Computed values

In experiments on As2SSe2 (amorphous), the optical gap is 1.62 eV (298 K, photon energy where absorption coefficient is about 8 cm-1, optical transmission). According to HSE06+D3(BJ), monoclinic As2SSe2 (space group C2/m, No. 12) has a calculated band gap of 0.88 eV.

According to r²SCAN, the (001) triclinic Sc2GeTe4 surface (space group P-1, No. 2) (t_film = 12.8 Å) has a calculated band gap of 0.39 eV.

According to HSE12s, a free-standing 2D crystal of ZrSnTeS3 has a calculated band gap of 0.00 eV.

According to PBE0, monoclinic Zn4Sn2SiGeN8 (space group Pm, No. 6) has a calculated band gap of 2.97 eV.

According to SOGGA, orthorhombic ScNbCo2Sb2 (space group Pmn2_1, No. 31) has a calculated band gap of 0.80 eV.

At the LDA level, trigonal RbLiGeF6 (space group P312, No. 149) shows a calculated band gap of 5.97 eV.

According to SOGGA, a film with its surfaces parallel to the (110) planes of NiAlP (~12 Å thick, indexed on the ordered crystal's axes, outermost Al replaced by Tl) has a calculated band gap of 0.00 eV.

Experimentally, Ti3Ta (phase not stated) has a band gap of 0 eV (a metal, no gap). According to r²SCAN, Ti3Ta (space group Imm2) has a calculated band gap of 0.00 eV.

According to PBEsol+DMFT, CsCl-type YRh has a calculated band gap of 0.00 eV.

At the HSE06 level, the (100) orthorhombic HfTi2C surface (space group Cmmm, No. 65) (t_film = 6.9 Å) shows a calculated band gap of 0.00 eV.

At the HSE06 level, the (010) orthorhombic strontium metasilicate surface (space group Pna2_1, No. 33) (t_film = 22.5 Å) shows a calculated band gap of 5.36 eV.

According to PBEsol, the (010) orthorhombic TiMo3 surface (space group Immm, No. 71) (t_film = 8.8 Å) has a calculated band gap of 0.00 eV.